First-principles data

crystal	symmetry	case	theory	result
Fe4PtPd	F-43m	noncollinear tetrahedral spin configuration	WC	net magnetic moment μ 0.00 μB per atom
CeOF (cerium oxyfluoride)	P63/mmc	-	DFT-r2SCAN	atomic volume 13.6 Å3/atom